Calculated properties

L10 AgSbTe2, r2SCAN lattice parameters and atomic positions by LAK + Boltzmann transport with a constant relaxation time (remark: the same calculation in r2SCAN missed its lab check on Hall coefficients for a constant mean free path; without dispersion, so weakly bound layers or chains may lie too far apart; the lattice has imaginary phonons at 295 K in one or more functionals; the mean Hall coefficient's sign depends on the scattering that is assumed; may not be converged) -> ordinary RH at 295 K (H ∥ a, low-field limit, negative if electron-like) 1.33 ×10⁻¹⁰ m³/C, ordinary Hall coefficient R0 in the low-field limit (T = 295 K, H ∥ c, negative for electrons) -1.20 ×10⁻¹⁰ m³/C, ordinary Hall coefficient R0 in the weak-field limit at 295 K, averaged over directions (negative for electron-like carriers) 0.489 ×10⁻¹⁰ m³/C
rock-salt HfN in Fm-3m by RPBE (remark: not checked against measurements; the phonons aren't converged) -> electron-phonon coupling constant λ 0.819, transport electron-phonon coupling constant λtr 1.10, ω_log 22.8 meV
the reaction AlHCl* → AlH* + Cl* on Mo(110) by optB88-vdW//rev-vdW-DF2 (remark: the same calculation in rev-vdW-DF2 missed its lab check; further bonds break past the saddle) -> reaction barrier measured from the adsorbed reactant 0.37 eV
4H-SiC(0001), with one OH on each top Si atom, after replacing 6.1 OH per nm² by F, 0.98 nm² cell by r²SCAN+rVV10 (remark: on the hexagonally stacked one of this polytype's two terraces; the starting surface has a lower form) -> mean Bader charge per added fluorine atom bonded to 1 Si -0.87 e, average F–Si bond length of added F bonded to 1 Si 1.594 Å
am-Ga2O3, H atom (neighbours Ga at 1.59 Å (which has 4 O), Ga at 2.12 Å (4 O), Ga at 2.14 Å (5 O); nearest O at 2.49 and 2.56 Å) at an O vacancy holding one H (charge 0; as H on metal; the missing O was bonded to 3 Ga; nearest metals Ga at 1.7 Å, Ga at 1.9 Å, Ga at 2.1 Å, Ga at 2.8 Å and Ga at 3.1 Å) by HSE06 on r²SCAN geometries (remark: not checked against measurements; a learned potential made the glass; this form is never the stable one in HSE06) -> isotropic ¹H HFCC 43.6 MHz, principal value of A(¹H) with the smallest magnitude 38.4 MHz, ¹H hyperfine coupling tensor principal component (intermediate in magnitude) 40.7 MHz, ¹H A-tensor principal value (largest by absolute value) 51.6 MHz
MoSi2 in I4/mmm, In dopant on a Mo site (In_Mo) by PBEsol + defect scattering theory (remark: not checked against measurements; only the initial slope, as a whole at.% may add far less; may not be converged with the cell's size) -> orientationally averaged specific residual resistivity (dilute limit) 218 μΩ cm per at.%
COOH adsorbed on Sc/Si-terminated ScSi(010) (axes c < a < b) by optB88-vdW//rev-vdW-DF2 (remark: the same calculation in rev-vdW-DF2 missed its lab check; the program warned about an electronic state) -> formation energy relative to H2O(g), CH4(g) and H2(g) 0.44 eV
CH3CHCHC(CH3)O on Co/Si-terminated CoSi(100) by r²SCAN+rVV10//rev-vdW-DF2 (remark: the same calculation in rev-vdW-DF2 missed its lab check; the slab's lower magnetic state isn't used) -> energy of adsorption (negative = exothermic) -2.44 eV, formation energy relative to CH4(g), H2O(g) and H2(g) 3.64 eV
bare Ru(0001), reaction Hf(NMe2)4 → Hf(NMe2)3* + NMe2* (Hf(NMe2)4 = tetrakis(dimethylamido)hafnium) at a full inhibitor layer of benzotriazole (bound by benzotriazole → C6H5N3*; 1.9 per nm²), 1.57 nm² cell, gas at 10 Pa by transition-state theory on r²SCAN+rVV10 (remark: not checked against measurements; an unconfirmed saddle; with estimated vibrations) -> log10(A / s⁻¹) for the reaction from the adsorbed state at 250 °C 13.1, log10 of the first-order rate constant for reaction of the adsorbed species, in s⁻¹, at 250 °C 6.8
stack of orthorhombic Hf0.5Zr0.5O2 between TiN(111) electrodes with 5.6 more O per nm², int. 2 by DFT-r2SCAN (remark: one small model of the interface) -> interfacial Ti–O bond density between electrode and oxide 37.0 per nm², arithmetic mean of the Ti-O bond lengths linking the electrode to the oxide 2.18 Å
rhombohedral YOF in R-3m, Mo on Y's site by r²SCAN with HSE06 band edges (remark: such peaks were too low in GaN) -> luminescence band maximum for radiative capture of an electron by the defect with charge +2 2.62 eV
decomposition C2H4* → CH2CH* + H* over Al-terminated γ-TiAl(110) by r²SCAN+rVV10//rev-vdW-DF2 (remark: not checked against measurements; the slab's lower magnetic state isn't used) -> ΔE of reaction with adsorbates at infinite separation -0.72 eV
ferroelectric orthorhombic HfO2, C dopant on a Hf site (C_Hf) by DD-RSH-CAM (remark: a charge may not be stable) -> spectral width of the emission at T = 300 K (e⁻ capture, initial q = +1) 0.77 eV
TiSi2 in Fddd, randomly placed interstitial N atoms, 6.2 per 100 lattice sites by r²SCAN on PBEsol geometries -> DOS at EF 0.35 states/(eV atom)
the reaction SiBrI3* → SiI3* + Br* on Si-terminated TiSi(210) (axes b < c < a) by RPBE//rev-vdW-DF2 (remark: not checked against measurements; an adsorbate has partly split) -> ΔE of reaction with adsorbates at infinite separation -0.53 eV
NO elimination from gaseous Co(CO)2(NO)(NH3)⁺ yielding Co(CO)2(NH3)⁺ by ωB97M-V//ωB97X-D3(BJ) (remark: not checked against measurements; spin-contaminated) -> ΔE_diss(0 K) 0.76 eV
otherwise H-passivated (110) surface of Si, band of the wag of SiH2 bonded to two Si (one mode per cell) at the reacting site before the step Si2H5* → SiH* + SiH4(g) (at two bonded surface atoms (Si-Si2H5 and Si-H)), lateral cell size 1.3 nm² by rev-vdW-DF2 -> harmonic frequency ω 673 cm-1
AsGa in F-43m, Ge on Ga's site at the extrinsic stacking fault on (111), +1 charge state, referenced to the corresponding bulk site on the energetically favored side of the polar fault by r²SCAN (VASP) (remark: not checked against measurements; uncertain by about 0.005 eV from the potential step across the fault) -> site energy E_site in cubic (ABC) stacking at a distance of 1.2 Å from the central plane of the fault in the anion-face direction -0.004 eV, site energy ΔE in a hexagonal (h) stacking environment, 2.0 Å from the centre of the planar defect towards the cation-terminated face -0.006 eV, site energy at 4.5 Å from the fault center toward the anion face (hexagonal stacking) -0.003 eV, relative energy of the site with local cubic stacking 5.3 Å from the fault midplane on the cation-face side -0.006 eV, relative energy of the site with local cubic stacking 8.6 Å from the fault midplane on the cation-face side -0.001 eV
amorphous Al2O3 on an amorphous SiO2 substrate, O atom (bonded to 1 Si at 1.71 Å and 2 Al at 1.84 to 2.07 Å; 4.3 Å from the defect's centre; 0.9 Å into the amorphous Al2O3 from the interface) at an O vacancy (charge +2; 0.5 Å into the amorphous SiO2 from the interface) in a stack by r²SCAN ΔSCF on HSE06 geometries (remark: atoms' shifts narrowly missed their lab check; one small model of the interface) -> O 1s binding energy shift with respect to the same atom without the defect 2.29 eV
GaInO4Zn in P2/m, N–vacancy defect pair (N_O–Va_In), chemically ordered cations, lowest-energy relaxed structure in each charge state by DFT-HSE06 (remark: not checked against measurements) -> relaxation volume for q = +1, EF at the VBM 7.5 Å3, trace of the relaxation volume tensor for q = +1, EF at the CBM 11.2 Å3
O⁻ production by DEA to gas-phase MoOFCl with MoFCl as the neutral fragment by r²SCAN-D4//ωB97X-D3(BJ) (remark: not checked against measurements) -> thermochemical threshold Eth(0 K) 5.35 eV
gas-phase AsH3⁺ formation via e⁻ + BH3(AsH3) → BH3 + AsH3⁺ + 2e⁻ by CCSD(T)//ωB97X-D3(BJ) (remark: not checked against measurements) -> thermochemical threshold Eth(0 K) 10.30 eV
SiHN(CH3)2 adsorbed on Ni-terminated δ-Ni2Si(100) (axes b < a < c) by rev-vdW-DF2 -> shortest Si–Ni bond length between adsorbate and surface 2.20 Å, shortest bond from adsorbate Si to surface Si 2.87 Å, shortest H–Ni bond length between adsorbate and surface 1.59 Å, C–N bond distance in the adsorbate 1.46 Å, N–Si bond distance in the adsorbate 1.72 Å, Si–H bond distance in the adsorbate 1.70 Å
amorphous mixed oxide of indium, gallium and zinc in the atomic proportions 1:1:2, Ga atom (bonded to 4 O; 3.23 Å from the defect) at interstitial H (charge +1; as a hydroxyl; nearest metals In at 2.5 Å, Zn at 2.5 Å, In at 2.7 Å, In at 2.7 Å and Zn at 2.7 Å) by HSE06 on r²SCAN geometries (remark: such values missed their lab check; a learned potential made the glass) -> C_Q(⁷¹Ga) 10.0 MHz